First-principles data

| Crystal | System | Method | Remark | Log10 of the net rate per site in s⁻¹, ignoring competing reactions (150 °C) | Log10 of the net rate per site in s⁻¹, ignoring competing reactions (250 °C) | Log10 of the net rate per site in s⁻¹, ignoring competing reactions (350 °C) | Log10 of the net rate per site in s⁻¹, ignoring competing reactions (450 °C) |
|---|---|---|---|---|---|---|---|
| methylated amorphous SiO2 (a model of SiOCH), with 2.8 Si-CH3 and 1.4 OH per nm² | reaction Hthd → thd* + H* (by O-H scission, opening one of the surface's Si-O bonds; Hthd = 2,2,6,6-tetramethyl-3,5-heptanedione (enol)), 1.45 nm² cell, gas at 10 Pa | transition-state theory on HSE06-D3(BJ)//r2SCAN+rVV10 | r2SCAN+rVV10 missed its lab check on sticking probabilities; one patch of a glass that a learned potential made; the product can fall back, so it assumes a further step that takes 1 s; the slab may have a lower form; with estimated vibrations | -15.9 | -15.9 | -16.0 | -16.0 |
| amorphous Si3N4 with 4.3 NH2 and 4.3 NH per nm² | reaction Mo(CO)6 → MoC6O6(NH2)* (in which the surface's Si-N bond parts, with what it took from the surface in brackets), 1.16 nm² cell, gas at 10 Pa | transition-state theory on ωB97M-V//r2SCAN+rVV10 | r2SCAN+rVV10 missed its lab check on sticking probabilities; its edge-sharing tetrahedra may be unusually reactive; one patch of a glass that a learned potential made; the product can fall back, so it assumes a further step that takes 1 s; the slab has a lower form; with estimated vibrations | -15.0 | -12.2 | -10.5 | -10.6 |